Simulation summary

monoclinic Y2ScInN4 (space group #8), biaxial ε_∥ = -1%, (001) plane by PET-OMAD-S (machine-learned potential) → energy relative to the unstrained cell 2.841 meV/atom, mean in-plane stress, positive in tension -3.521 GPa
trigonal S (space group #154), uniaxial strain ∥ [1-100]: +3%, transverse dimensions constant by PBE+D3(BJ) → energy relative to the unstrained cell 0.195 meV/atom, uniaxial stress, positive in tension 0.392 GPa
cubic MgLi2 (space group #227), biaxial ε_∥ = +2%, (001) plane by MEAM (force field) → energy relative to the unstrained cell 1.174 meV/atom, mean in-plane stress, positive in tension 0.450 GPa
monoclinic GeSi2N4 (space group #9), biaxial ε_∥ = -2%, (001) plane by GFN1-xTB (tight binding) → energy relative to the unstrained cell 9.750 meV/atom, mean in-plane stress, positive in tension -7.338 GPa
rhombohedral Cd3Zn2S3Se2 (space group #160), uniaxial strain ε = -3% along [1-100] by Stillinger-Weber (force field) → energy relative to the unstrained cell 6.867 meV/atom, uniaxial stress, positive in tension -2.978 GPa
MgCdSe2 (space group R3m), -0.5% biaxial strain in the (10-10) plane by GGA-PBE → energy relative to the unstrained cell 0.296 meV/atom, mean in-plane stress, positive in tension -0.335 GPa
RuCo3NiSi10 (space group Imm2), +3% biaxial strain in the (001) plane, other dimensions held by r²SCAN (remark: doubtful) → energy relative to the unstrained cell 28.97 meV/atom
BaSrTi2O6 (space group Imm2), +0.75% biaxial strain in the (001) plane by rigid-ion Morse (force field) (remark: doubtful) → energy relative to the unstrained cell 1.510 meV/atom, mean in-plane stress, positive in tension 2.546 GPa
ZnO, uniaxial strain ∥ [1-100]: +1.6%, transverse dimensions constant by PBE+U → energy relative to the unstrained cell 1.407 meV/atom, uniaxial stress, positive in tension 3.135 GPa
Si3GeO8 (space group R-3), +3% biaxial strain in the (0001) plane, other dimensions held by CHGNet 0.3.0 (machine-learned potential) → energy relative to the unstrained cell 24.25 meV/atom, mean in-plane stress, positive in tension 14.26 GPa
orthorhombic PdSeS (space group #29), +1.6% biaxial strain parallel to (001), zero out-of-plane strain by rev-vdW-DF2 (remark: doubtful) → energy relative to the unstrained cell 5.912 meV/atom
tetragonal HfZrO4 (space group #115), uniaxial strain ε = +3.6% along [001] by revPBE → energy relative to the unstrained cell 9.242 meV/atom, uniaxial stress, positive in tension 6.592 GPa
TiYAl2O6 (space group P-3m1), +2.25% shear strain between [1-100] and [0001] by PET-OMat-S (machine-learned potential) → energy relative to the unstrained cell 2.052 meV/atom, shear stress 2.664 GPa
rhombohedral InGaAl2Se6 (space group #146), biaxial ε_∥ = +1.2%, (0001) plane by optB88-vdW → energy relative to the unstrained cell 2.617 meV/atom, mean in-plane stress, positive in tension 1.557 GPa
rock-salt LaN, uniaxial strain ε = +1.2% along [001] by r2SCAN+rVV10 → energy relative to the unstrained cell 1.452 meV/atom, uniaxial stress, positive in tension 2.106 GPa
trigonal TiS2 (space group #164), biaxial ε_∥ = +1.5%, (0001) plane by r2SCAN+rVV10 → energy relative to the unstrained cell 4.503 meV/atom, mean in-plane stress, positive in tension 2.586 GPa
cubic BaSrZrSnO6 (space group #216), uniaxial strain ε = +1.5% along [001] by rigid-ion Morse (force field) → energy relative to the unstrained cell 2.599 meV/atom, uniaxial stress, positive in tension 3.830 GPa
tetragonal K2BrI (space group #123), under +4.5% shear between [100] and [001] by CHGNet 0.3.0 (machine-learned potential) → energy relative to the unstrained cell 0.071 meV/atom, shear stress -0.011 GPa
tetragonal Sr2ZrSnO6 (space group #87), uniaxial strain ε = -1.6% along [001] by rigid-ion Morse (force field) → energy relative to the unstrained cell 3.359 meV/atom, uniaxial stress, positive in tension -5.051 GPa
monoclinic Na6SiWO8 (space group #3), biaxial ε_∥ = +1%, (100) plane by GGA-PBEsol → energy relative to the unstrained cell 0.957 meV/atom, mean in-plane stress, positive in tension 1.294 GPa
chalcopyrite NaPN2 (space group #122), biaxial ε_∥ = -1.6%, (001) plane by PET-OMAD-S (machine-learned potential) → energy relative to the unstrained cell 3.730 meV/atom, mean in-plane stress, positive in tension -3.358 GPa
trigonal InGaN2 (space group #156), biaxial ε_∥ = +3%, (11-20) plane by GFN1-xTB (tight binding) → energy relative to the unstrained cell 13.14 meV/atom, mean in-plane stress, positive in tension 4.580 GPa
rhombohedral Sn2CSi (space group #160), biaxial ε_∥ = +1%, (0001) plane by PET-OMAD-S (machine-learned potential) → energy relative to the unstrained cell 1.826 meV/atom, mean in-plane stress, positive in tension 1.377 GPa
orthorhombic tridymite (SiO2) (space group C2221), +3% uniaxial strain along [010] by GGA-PBEsol → energy relative to the unstrained cell 2.466 meV/atom, uniaxial stress, positive in tension 1.978 GPa